Calculated properties

monoclinic Cs<sub>4</sub>RuO<sub>4</sub> (space group C2/m), (010) facet, slab thickness = 9.9 Å by r²SCAN+rVV10 (remark: doubtful: it includes the strain energy of another functional's geometry) => surface energy 0.56 J/m2
monoclinic TiCo<sub>2</sub>Se<sub>3</sub> (space group P2<sub>1</sub>/m), neutral selenium monovacancy (next to 2 Co and 2 Ti), 24 atoms per supercell, pure elements as reference by SevenNet-l3i5 (machine-learned potential) (remark: doubtful: it includes the strain energy of another functional's geometry) => formation energy 2.58 eV
monoclinic Ca<sub>2</sub>AlF<sub>8</sub> (space group C2/m), (100) facet, slab thickness = 4.4 Å by r²SCAN+D3(BJ)-ATM (remark: doubtful: the average over energy may be far from the value at the Fermi level itself, and can even change the other way) => density of states within about 0.2 eV of the Fermi level 0.533 states/eV per atom
orthorhombic Zr<sub>5</sub>Ge<sub>2</sub>Sb (space group Fmmm) by DFT (LDA) => density of states within about 0.4 eV of the Fermi level 0.905 states/eV per atom